DFT results

OH/H-terminated Si(100)-(2×1) (one of each per dimer, all OH on the same side of the dimer row), O atom (bonded to C and Hf; accepting an H bond from O; one of 4 alike) of intact adsorbed Hf(OMe)4, surface concentration Γ = 0.85 nm⁻²
functional: r2SCAN on r2SCAN+rVV10 geometries
Bader charge of O (ground state): -1.23 e
Bader charge of O (with the core hole, counting its charge): -0.71 e
adsorbate's gain of Bader electrons with the core hole (which overstates the charge transfer): 0.10
range of the initial-state O 1s shifts over the like atoms (highest less lowest): 0.37 eV

monoclinic ZrO2 in P21/c, Be on Zr's site, charge -2, atom: O with 1 Be at 1.53 Å and 2 Zr at 2.07 to 2.13 Å, 1.5 Å from the defect
functional: r²SCAN
Bader charge of O (ground state): -1.45 e
change in the Bader charge of O (from the perfect crystal): -0.15 e

clean monoclinic HfO2(-111) surface, O atom (bonded to C, and to Hf of the surface) of intact adsorbed acetic acid, surface concentration Γ = 0.76 nm⁻²
functional: r2SCAN on r2SCAN+rVV10 geometries
remark: at best metastable, as a reacted form is lower
Bader charge of O (ground state): -1.28 e
Bader charge of O (with the core hole, counting its charge): -0.73 e
adsorbate's gain of Bader electrons with the core hole (which overstates the charge transfer): 0.31

α-quartz silica, S_O-As_Si complex, q = +1
functional: r²SCAN
Bader charge of O (one atom 3.8 Å from the defect's centre): -1.62 e

α-Al2O3 in R-3c, Mg on Al's site next to a vacancy of O, charge -1
functional: r²SCAN
remark: the vacancy's electrons may be shared out unevenly
Bader charge of O (one atom 2.2 Å from the defect's centre): -1.67 e
Bader charge of Al (one atom 2.2 Å from the defect's centre): 2.42 e
Bader charge of Al (one atom 2.3 Å from the defect's centre): 1.26 e
Bader charge of O (one atom 2.3 Å from the defect's centre): -1.67 e
Bader charge of O (mean over 2 atoms 2.4 Å from the defect's centre): -1.66 e
Bader charge of Al (one atom 2.6 Å from the defect's centre): 2.40 e

am-InGaZnO4 with a surface OH concentration of 6.9 per nm², O atom (in Cl3HOTa; bonded to H and Ta) of the adsorbed product of the step O-TaCl4* + H2O → O-TaCl3(OH)* + HCl (earlier: TaCl5 binds at O-H and loses Cl as HCl), surface concentration Γ = 0.86 nm⁻²
functional: r2SCAN on r2SCAN+rVV10 geometries
remark: one small patch, and a learned potential made the glass; the surface is metastable, as it has a lower form; the product may have lower forms
Bader charge of O (ground state): -1.15 e
Bader charge of O (with the core hole, counting its charge): -0.90 e
adsorbate's gain of Bader electrons with the core hole (which overstates the charge transfer): 0.21

m-HfO2(010) between two Mo(110) contacts (5.6 extra O/nm²), O atom (bonded to 1 Hf at 2.08 Å and 3 Mo at 2.11 to 2.34 Å; 1.4 Å outside the electrode's outer plane) in a stack
functional: r²SCAN
remark: one small model of the interface
Bader charge of O (ground state): -1.27 e

periclase (magnesium oxide), H_i-Al_Mg complex, charge 0, atom: O with 1 Al at 1.79 Å and 4 Mg at 2.00 to 2.26 Å, 1.8 Å from the defect
functional: r²SCAN
Bader charge of O (ground state): -1.67 e
change in the Bader charge of O (from the perfect crystal): 0.00 e

cubic yttrium oxide in Ia-3, Sb_Y center, charge 0, on the Y site with 6 O at 2.28 Å, atom: O with 1 Sb at 2.14 Å and 3 Y at 2.32 to 2.42 Å, 2.1 Å from the defect
functional: r²SCAN
Bader charge of O (ground state): -1.42 e
change in the Bader charge of O (from the perfect crystal): 0.05 e

wurtzite zinc oxide, Si_Zn-Na_Zn complex, charge +1, atom: O with 1 Si at 1.63 Å, 2 Zn at 2.07 to 2.09 Å and 1 Na at 2.26 Å, 1.6 Å from the defect
functional: r²SCAN
Bader charge of O (ground state): -1.51 e
change in the Bader charge of O (from the perfect crystal): -0.24 e

β-Ga2O3 in C2/m, interstitial N, charge -1, on the O site with 3 Ga at 1.84 to 1.94 Å, atom: O with 1 N at 1.44 Å and 2 Ga at 1.98 Å, part of the defect
functional: r²SCAN
Bader charge of O (ground state): -0.91 e

Ir(111) with a quarter monolayer of O adsorbed at fcc hollows in a (2×2) pattern, surface O atom (bonded to Ir, and to Si of the adsorbate; 0.8 Å above the adsorbate-free surface's top heavy atom) beside reacted trisilylamine (split into H4NSi3 (on Ir and O) and 5 × H (on Ir)), surface concentration Γ = 0.98 nm⁻²
functional: r2SCAN on r2SCAN+rVV10 geometries
remark: other products may be lower
Bader charge of O (ground state): -1.30 e
Bader charge of O (with the core hole, counting its charge): -0.84 e

clean Ru(0001), O atom (in CO; bonded to C) of reacted tricarbonyl(1,3-cyclohexadiene)ruthenium (split into C8H8O2Ru (on Ru) and CO (on Ru)), surface concentration Γ = 0.99 nm⁻²
functional: r2SCAN on r2SCAN+rVV10 geometries
remark: other products may be lower
Bader charge of O (ground state): -1.12 e
Bader charge of O (with the core hole, counting its charge): -0.74 e
adsorbate's gain of Bader electrons with the core hole (which overstates the charge transfer): 0.93

gaseous 4-methylamino-3-penten-2-one (Hacnac), O atom (bonded to C; accepting an H bond from N), free gas-phase molecule
functional: r2SCAN on r2SCAN+rVV10 geometries
Bader charge of O (ground state): -1.20 e
Bader charge of O (with the core hole, counting its charge): -0.70 e

wurtzite beryllium oxide, H_i center, q = +1
functional: r²SCAN
Bader charge of O (one atom 3.5 Å from the defect's centre): -1.74 e
Bader charge of Be (one atom 3.6 Å from the defect's centre): 1.72 e
Bader charge of Be (one atom 5.3 Å from the defect's centre): 1.73 e

HZO in Pc, Al_Zr-Al_Zr complex, -2 charge state, polar o-phase, Hf and Zr ordered on alternate (001) planes
functional: r²SCAN
Bader charge of O (mean over 2 atoms 2.8 Å from the defect's centre): -1.44 e
Bader charge of O (one atom 2.9 Å from the defect's centre): -1.42 e
Bader charge of O (one atom 3.2 Å from the defect's centre): -1.42 e
Bader charge of Hf (one atom 3.4 Å from the defect's centre): 2.65 e
Bader charge of O (one atom 3.5 Å from the defect's centre): -1.31 e
Bader charge of O (mean over 2 atoms 3.7 Å from the defect's centre): -1.40 e